Calculated properties

formula & space group & method & result & experiment \\
\hline
Sr$_{3}$Ga$_{2}$Si$_{4}$ & C2/m, monoclinic & r²SCAN & states at the Fermi level 0.10 per eV per atom & - \\
Y$_{4}$GeTe$_{3}$ & I4/mmm, tetragonal & r²SCAN+rVV10 & states at Fermi level with spin-orbit coupling 0.37 per eV per atom & - \\
C26H20FeN10O4S2 & P-1 & r²SCAN+rVV10 & magnetisation 0.069 T & - \\
Sr$_{2}$NiZn$_{3}$Ge$_{4}$ & P$\bar{4}$m2, tetragonal & r²SCAN & permittivity at 633 nm (ε1) 2.2; permittivity at 633 nm (ε2) 10 & - \\
Sr2AgAu4Ga3 & P-4m2 & r²SCAN & interband ε2 (3 eV) 5.1; interband ε2 (5 eV) 5.6 & - \\
InSb & P4$_{2}$/mnm, tetragonal & r²SCAN+rVV10 & mean electron mass 0.02 electron masses & InSb (cubic, F-43m): electron mass 0.014 m_e \\
Y$_{2}$Pt$_{4}$CuSb$_{3}$ & P$\bar{4}$m2, tetragonal & r²SCAN & density 11.1 g/cm³ & - \\
Rb4GeSiSe6 & Cm & r²SCAN+rVV10 & energy of formation -1.08 eV per atom & - \\